## NbBC in #187
DFT-r2SCAN results
remark: doubtful: the cell and its end members may not have kept one structure
energy of mixing from NbB2 and NbC2 in the P63/mmc structure: -263.0 meV/atom